[r2SCAN meta-GGA] HgCd3F8 (Pm-3m): cell volume per atom = 13.3 Å³ per atom
[r2SCAN+rVV10] HgMnTe2 (R3m): volume-normalised absorption cross-section of a small spherical particle in water over 400–700 nm = 20 μm²/μm³, volume-normalised absorption cross-section of a small spherical particle in water over 700–1350 nm = 6.8 μm²/μm³
[r2SCAN meta-GGA] MgRh2IrO6 (R3): Vzz(Mg) = 0.66 ×10²¹ V/m², EFG asymmetry (Mg) = 0.00, abs(CQ) for Mg = 3.17 MHz, frequency of the uppermost Mg NQR line = 0.952 MHz
[r2SCAN meta-GGA] Nb4Rh5In (P4/mmm): bandwidth of hyperbolic dispersion = 0.00 eV, mean imaginary dielectric constant ε₂ due to interband transitions at wavelengths of 800 to 2500 nm = 32
[r2SCAN meta-GGA] HfZrCu (P4/mmm): cell volume per atom = 18.9 Å³ per atom
[r2SCAN meta-GGA] CuAu14Sb (Amm2), recoil-free γ-ray resonance absorption by antimony-121: Sb isomer shift relative to InSb = -2.43 mm/s, eQV_zz(Sb) = 3.26 mm/s, Vzz(Sb) = -7.43 ×10²¹ V/m², EFG asymmetry (Sb) = 0.29
[r2SCAN meta-GGA] Ta2Co2Zn (P4/mbm): DOS at EF with SOC = 0.36 per eV per atom, E_coh with spin-orbit coupling = 5.25 eV/atom
[r2SCAN+U] CeAmV2O8 (I-4m2): spontaneous magnetization = 0.47 T, spin polarisation at the Fermi level = 100 %